Computed values

face-centered cubic Co, (111) surface plane, 14.2 Å thick layer by DFT (LDA) (remark: doubtful: it includes the strain energy of another functional's geometry) → E_surf 2.7 J m⁻² [lab value: Co (Fm-3m): mean surface energy 2.282 J/m² (high temperature, near melting point)]